compound, case, theory, remark, minimum adsorbate–surface Mo–Al distance [Å], minimum adsorbate–surface I–Al distance [Å], minimum adsorbate–surface O–Al distance [Å], longest intra-adsorbate Mo-I bond length [Å], longest intra-adsorbate Mo-O bond length [Å]
MoO2I2 on Al/Mo(110) at an Al precoverage of 14.3 atoms/nm², slab area 1.12 × 10⁻¹⁴ cm² per cell, rev-vdW-DF2, it may split as it lands, 2.50, 2.99, 1.82, 2.80, 2.26